Computed values

[HISS] In dangling bond (back-bonded to two As and one O) near the HfO₂/In-terminated InAs(001) interface, 0.3 Å into the InAs from interface 1, the upper cation-terminated (001) face of InAs against HfO2, total charge 0, reaction: among the atoms of In• + HF, a step that breaks As-In and F-H and forms As-H (remark: one path at one site in one model; the start was held apart, and is no minimum; the path dips below its start; not checked against measurements): energy of the initial state with respect to the neutral dangling bond plus free HF = 0.00 eV